DFT results

## calcium iron tantalum oxide Ca2FeTaO6 (space group #123)
LAK results
electronic DOS in a window of about ±0.2 eV centered on the Fermi energy: 0.075 states/eV per atom
spin polarization near the Fermi level: -49.79 %
highest spin moment of any atom: 4.152 μ_B